Calculated properties

We ran r2SCAN+rVV10 on TaIn$_{15}$As$_{16}$ (I$\bar{4}$3m) and found that its energy of formation is -0.30 eV/atom.

When Cu$_{2}$Ga$_{2}$Se$_{3}$S (C2) is calculated with r2SCAN meta-GGA, the energy of formation is -0.60 eV/atom.